First-principles data

r²SCAN ΔSCF on r²SCAN+rVV10 geometries predicts that a surface Hf atom (bonded to 5 O, and to O of the adsorbate; 1.5 Å below the adsorbate-free surface's top heavy atom) beside intact adsorbed MeCHO on hydroxylated monoclinic HfO₂(1̄11) surface (2.3 terminal OH/nm², 2.3 bridging OH/nm²) (at a coverage of 0.76/nm²) (remark: its lab check passed, but had no case like this; its calibration, in a metal, may not carry over; a bond of the surface opens; less sure for a transition metal in a compound) has a BE(Hf 4f7/2) relative to E_vac of the surface prior to adsorption (single-line experimental calibration) of 21.22 eV.